Calculated properties

The (110) face of AsBiCa2Cd (Cmc21, orthorhombic) (slab thickness = 8.6 Å) was studied in HISS, where its calculated VBM–CBM gap equals 0.90 eV.

Within r2SCAN+SOC, molybdenum incorporated on the aluminum sublattice (site 3 of 3) in Al5W (P6322, hexagonal) (on 1 of 30 sublattice sites) is found to have a DOS within ~0.4 eV of EF of 0.270 states/eV per atom.

Cd3Zn3Te2S2Se2 (Cm) was studied in PET-OMat-S (machine-learned potential), where its bulk modulus B0 equals 47 GPa.

The (311) face of alpha-elemental tin (d_slab = 9.9 Å, hydrogen termination) was studied in r2SCAN+rVV10, where its electron affinity equals 3.98 eV.

Zirconium incorporated on the platinum sublattice in 1T-platinum(IV) selenide (on 1 of 9 sublattice sites) was studied in rev-vdW-DF2, where its DOS within ~0.4 eV of EF equals 0.260 states/eV per atom.

Within BEEF-vdW, the (001) face of molybdenum boron carbide (Cmcm, orthorhombic) (slab thickness = 9.1 Å) is found to have an E_vac − EF of 4.65 eV.

Within HSE, Zn substituting for Ga (4-fold site) in YAu2Ga2 (Cmme) (1 in 12) is found to have a DOS within ~0.4 eV of EF of 0.365 states/eV per atom.

Within HSE, the (110) face of PdPt5Zn4 (P4/mmm, tetragonal) (slab thickness = 7.9 Å) is found to have a calculated VBM–CBM gap of 0.00 eV.

La2ZrRuAs2O2 (P-4m2) was studied in TM, where its volume per atom equals 19.0 A^3/atom.

B4N3P (Imm2, orthorhombic) was studied in LDA, where its conduction-band effective mass equals 0.45 m_e.

A sheet of CBiO3 was studied in GGA-PBEsol, where its electron affinity equals 3.11 eV.

Within rVV10, Mg2O8Sn5Zn (Pmm2, orthorhombic) (remark: doubtful) is found to have a conduction-band effective mass of 0.57 m_e.